{"formula": "monoclinic FeBi2F8", "sg": "C2/m, no. 12", "case": "(110) surface, 11.5 Å film", "xc": "BEEF-vdW", "electron affinity (EA) [eV]": 4.19}
{"formula": "tetragonal Rb2SrSnTe4", "sg": "I-42m, no. 121", "case": "(001) surface, 19.9 Å film", "xc": "SCAN+rVV10", "electron affinity (EA) [eV]": 4.09}
{"formula": "InGaSeTe", "case": "2D sheet", "xc": "DFT (r2SCAN)", "remark": "doubtful", "electron affinity (EA) [eV]": 4.41}
{"formula": "monoclinic BaZnP", "sg": "C2/m, no. 12", "case": "(110) surface, 11.7 Å film", "xc": "DFT (r2SCAN)", "electron affinity (EA) [eV]": 2.29}
{"formula": "Cs2UO4", "sg": "I4/mmm", "case": "(100) surface, 10.9 Å film", "xc": "r2SCAN+D3(BJ)-ATM", "electron affinity (EA) [eV]": 2.24}
{"formula": "trigonal TlCoBiCl6", "sg": "P312, no. 149", "case": "(11-20) surface, 13.4 Å film", "xc": "DFT (r2SCAN)", "electron affinity (EA) [eV]": 4.74}
{"formula": "trigonal SbSeCl", "sg": "P3m1, no. 156", "case": "2D sheet, 3 layers", "xc": "r2SCAN+D3(BJ)", "remark": "doubtful", "electron affinity (EA) [eV]": 4.35}
{"formula": "orthorhombic Cu2SiS3", "sg": "Cmc21, no. 36", "case": "(110) surface, 16.3 Å film", "xc": "r2SCAN+D4", "electron affinity (EA) [eV]": 3.85}
{"formula": "tetragonal YSeF", "sg": "P4/nmm, no. 129", "case": "(100) surface, 11.5 Å film", "xc": "hybrid DFT (HSE06)", "electron affinity (EA) [eV]": 3.42}
{"formula": "monoclinic BaRuCoO5", "sg": "C2/c, no. 15", "case": "(110) surface, 10.4 Å film", "xc": "hybrid DFT (HSE06)", "remark": "doubtful: this k-mesh is coarse for a metal", "electron affinity (EA) [eV]": 3.51}
{"formula": "tetragonal K2SCl4Br2", "sg": "I4/m, no. 87", "case": "(101) surface, 5.7 Å film", "xc": "PBEsol+D3(BJ)", "electron affinity (EA) [eV]": 4.15}
{"formula": "tetragonal CeTeCl", "sg": "P4/nmm, no. 129", "case": "(100) surface, 4.4 Å film", "xc": "DFT (r2SCAN)", "electron affinity (EA) [eV]": 4.35}